Computed values

According to r2SCAN, CdTi₄ON₂ (space group #187) has a theoretical VBM–CBM gap of 0.00 eV.
According to HSE06, NaLiPdF₆ (space group #102) has a theoretical VBM–CBM gap of 4.34 eV.
At the r2SCAN level, LaY₂Si₄ (space group #71) shows a theoretical VBM–CBM gap of 0.00 eV.
At the HSE06 level, AgBO₂ (space group #15) shows a theoretical VBM–CBM gap of 3.19 eV.
At the HSE06 level, EuWO₄ (space group #88) shows a theoretical VBM–CBM gap of 1.67 eV.
According to HSE06, Sr4VMoO8 (space group C2/m) has a theoretical VBM–CBM gap of 1.80 eV.
At the HSE06 level, Sr₂GaSiP (space group #11) shows a theoretical VBM–CBM gap of 0.44 eV.
At the r2SCAN level, NaDySiO₄ (space group #62) (remark: 4f levels left out) shows a theoretical VBM–CBM gap of 4.92 eV.
According to r2SCAN+rVV10, C₁₃H₂₀O₂ (space group #9) has a theoretical VBM–CBM gap of 4.74 eV.
At the HSE06 level, dolomite CaMg(CO₃)₂ shows a theoretical VBM–CBM gap of 7.21 eV.
At the r2SCAN level, Fe₂NiGaN (space group #123) shows a theoretical VBM–CBM gap of 0.00 eV.
According to HSE06, CeMo₂O₈ (space group #164) has a theoretical VBM–CBM gap of 3.66 eV.